{"compound": "[Ag(NO3)(OH)]− in water", "system": "linear, singlet, ligand bound by 1 O; ligand, in any protonation state: nitrate", "method": "B3LYP-D4/C-PCM with no outer waters", "highest harmonic wavenumber [cm-1]": 3797}
{"compound": "bixbyite In2O3", "space_group": "Ia-3", "system": "Co on In's site, on the In site with 6 O neighbours at a mean 2.18 Å, net spin 4 μB at charge 0 and 3 μB at charge -1", "method": "r²SCAN", "remark": "the spin is unsure; a lower electronic state was found; one charge would lose its carrier to a band; this method missed its lab check", "transition level above valence band (0/-1) [eV]": 1.72, "transition level below conduction band (0/-1) [eV]": -0.05}
{"compound": "hafnium monocarbide (HfC)", "space_group": "Fm-3m", "system": "in tension along [111], other stresses relaxed", "method": "GGA-PBEsol", "remark": "the same calculation in r2SCAN missed its lab check; in r2SCAN an instability sets in before the peak", "ideal tensile strength (first peak of the true stress) [GPa]": 84.1}
{"compound": "α-cristobalite SiO2(101) slab bearing 4.9 single silanols (≡Si-OH) per square nanometer of surface", "system": "gain peak (mostly the O-H stretch of hydrogen-bonded OH bonded to Si) in the infrared difference spectrum (after less before, reacting groups only, field normal to the surface, 20 cm-1 line width) of the step O-HfCl3* + H2S → O-HfCl2(SH)* + HCl (earlier: HfCl4 binds at O-H and loses Cl as HCl), 1.6 nm² cell", "method": "r2SCAN+rVV10", "remark": "not checked against measurements; the product may have lower forms", "infrared intensity gained (per cell, as that of one line of the same height) [km/mol]": 220}
{"compound": "aqueous conversion of [Zr(H3SiO4)2(H2O)6]²⁺ (dodecahedral, singlet, ligand bound by 2 O, protonated at O ×6) to [Zr(H3SiO4)2(H2O)4]²⁺ (octahedral, singlet, ligand bound by 2 O, protonated at O ×6)", "system": "balanced by liquid water; ligand, in any protonation state: silicate", "method": "LC-ωPBE-D3(BJ)/SMD//B3LYP-D4 with no outer waters", "remark": "not checked against measurements", "standard Gibbs energy change at 25 °C [kJ/mol]": -9.5}
{"compound": "non-crystalline SiC hydrogenated to 42 at.% H (cell formula Si40C44H60)", "system": "reaction Si-Si + H2S → Si-SH + H-Si of one molecule with one Si-Si bond, at one 2.21 Å bond picked for a low transition state, with the attacked Si bonded to 1 H, 2 C and 1 Si, and the leaving Si to 3 C and 1 Si at angles of 88°, 100° and 115° to the bond", "method": "r2SCAN+rVV10", "remark": "this method missed its lab check on reaction energies; the glass is a bond-switching model; other bonds change too; the attacked bond doesn't fully break", "free energy of reaction (each gas at 1 bar, 25 °C) [eV]": 1.54, "free energy of reaction (each gas at 1 bar, 400 °C) [eV]": 2.16, "free energy of reaction (each gas at 1 bar, 900 °C) [eV]": 2.94}
{"compound": "a-Ga2O3", "system": "O atom (bonded to 3 Ga; 3.43 Å from the defect) at an O vacancy holding one H (charge -1; as H on metal; the missing O was bonded to 3 Ga; nearest metals Ga at 1.5 Å, Ga at 1.8 Å, Ga at 2.2 Å, Ga at 3.3 Å and Ga at 3.4 Å)", "method": "r²SCAN", "remark": "such values missed their lab check; a learned potential made the glass; metals trap two of the electrons", "quadrupole coupling C_Q of ¹⁷O [MHz]": 5.41, "field-gradient asymmetry η": 0.42}
{"compound": "baddeleyite-type hafnia", "system": "Mg-S pair (MgHf–SO), charge +1, spin 1/2, on the O site with 3 Hf at a mean 2.08 Å, about C1 symmetry, nucleus: O with 1 S at 1.61 Å, 2 Hf at 2.15 to 2.31 Å and 1 Mg at 2.47 Å, 1.61 Å from the atom with the most spin", "method": "r2SCAN on HSE06 geometries", "remark": "this charge is never the stable one", "quadrupole coupling eQVzz/h of ¹⁷O [MHz]": -8.84, "net spin on the atom (in its Voronoi cell) [electrons]": 0.113}
{"compound": "aqueous cleavage of the Si-O bond of Si(SiH3)3-OH (a cluster model of silicon) by acid hydrolysis with H3O⁺", "system": "3 further explicit waters, etchant at 1 mol/L, associative path", "method": "r2SCAN-D4/SMD//B3LYP-D4", "remark": "this method missed its lab check; probably too high, as the hydronium must stay beside the bond", "Gibbs energy of the reactant complex relative to the separated reactants (25 °C) [kJ/mol]": 26.6, "Gibbs energy of the intermediate relative to the separated reactants (adduct, 25 °C) [kJ/mol]": 80.4, "Gibbs energy of the product complex relative to the separated reactants (25 °C) [kJ/mol]": 24.1}
{"compound": "zinc(II) oxide (ZnO)", "system": "Sn-H pair (Sn_Zn–H_i), net spin 0 μB at charge +3 and 1 μB at charge +2, in a metastable form at charge +3", "method": "HISS", "remark": "one charge is never the lowest (negative U); the pair isn't bound at some charges; this method missed its lab check", "transition level above valence band (+3/+2) [eV]": 2.28, "transition level below conduction band (+3/+2) [eV]": 1.18}
{"compound": "the reaction Rh(acac)(cod)* + O* → Rh(CH3C(O)CHC(CH2)O)(cod)* + OH* on Rh(111) precovered with 5.1 O per nm²", "system": "1.57 nm² cell, acac: acetylacetonate, cod: 1,5-cyclooctadiene", "method": "optB88-vdW//rev-vdW-DF2", "remark": "the same calculation in rev-vdW-DF2 missed its lab check on clean surfaces' barriers; the clean surface's cell may differ in width", "energy of the transition state less that on the clean surface, both relative to the gas [eV]": 0.97}
{"compound": "the gas-phase reaction [Ga(SiH3)3]2 → 2 Ga(SiH3)3", "method": "a collision-limit estimate on r2SCAN-D4//PBE0-D3(BJ)", "remark": "not checked against measurements", "log10 of an upper bound on the high-pressure rate constant in s⁻¹ (200 °C)": 7.6, "log10 of an upper bound on the high-pressure rate constant in s⁻¹ (300 °C)": 9.6, "log10 of an upper bound on the high-pressure rate constant in s⁻¹ (400 °C)": 11.1}
{"compound": "aqueous cleavage of the Si-O bond of the silicon oxynitride cluster model Si(NH2)3-OSiH3 by F⁻ with NH4⁺", "system": "3 further explicit waters, etchant at 1 mol/L, its parts already together, associative path", "method": "LC-ωPBE-D3(BJ)/SMD//B3LYP-D4", "remark": "this method missed its lab check; the change with temperature is unreliable; probably overstates the barrier, as another protonated group would leave first", "log10 of the Eyring rate per bond in s⁻¹ (80 °C, 1 mol/L of preassociated etchant)": 3.0}
{"compound": "diamond cubic Si", "space_group": "Fd-3m", "system": "Au on Si's site next to Sb on Si's site, charge +1, spin 1/2, about Cs symmetry", "method": "PBEsol on HSE06 geometries", "remark": "the ground state is unsure", "net spin on all the Au atoms [electrons]": 0.14, "net spin on all the Sb atoms [electrons]": 0.02, "net spin on all the Si atoms [electrons]": 0.84}
{"compound": "aluminum arsenide (AlAs)", "space_group": "F-43m", "system": "under a constant hydrostatic pressure of 4 GPa, in shear on (111) along [11-2], other stresses relaxed, stress and strain counted from the hydrostatic state", "method": "r²SCAN", "volume change (at 42% shear strain) [%]": -6.8, "volume change (at 45.5% shear strain) [%]": -8.0}
{"compound": "antipolar o-Hf0.75Zr0.25O2 (Pbca) with 6.25% Gd cation substitution compensated by 1.56% vacancies on the O sublattice", "system": "stress-free, one quasi-random Hf23Zr7Gd2O63 cell", "method": "r2SCAN+rVV10", "volume per cation site [Å³]": 33.58}